{"formula": "interstitially incorporated O2 molecule in underdense amorphous InGaZnO4 (density 5.24 g cm⁻³)", "case": "charge -2, as a peroxide ion, with O bonded to Zn at 1.90 Å, and O bonded to Zn at 1.96 Å, In at 2.18 Å, In at 2.33 Å", "xc": "r2SCAN", "remark": "a learned potential made the glass; in a larger cell the conduction band may take its electrons", "d_O–O [Å]": 1.480, "largest harmonic vibrational wavenumber with only the defect atoms free to move [1/cm]": 886, "avg. Bader charge per atom of that O [e]": -0.70}